Simulation summary

Calculations on Pb$_4$RaSe$_5$ (space group Immm) with r2SCAN+rVV10 yield a number of electrons in occupied 6s states per Pb atom of 2.0, a band center ε_6s − E$_{VBM}$ of occupied Pb states of -7.31 eV, a number of electrons in occupied 6p states per Pb atom of 1.6, a number of electrons in occupied 4p states per Se atom of 4.8 and a band center ε_4p − E$_{VBM}$ of occupied Se states of -1.95 eV.